First-principles data

Q: What does HSE06 give for a two-dimensional crystal of hexagonal boron phosphide in #194 (3 layers)?
A: The electron affinity χ is 4.9 eV.

Q: What does revPBE give for a neutral N interstitial in WMoN2 in P63/mmc (32-atom cell) (remark: doubtful: the average over energy may be far from the value at the Fermi level itself, and can even change the other way)?
A: The density of states within about 0.4 eV of the Fermi energy is 0.364 states/eV per atom.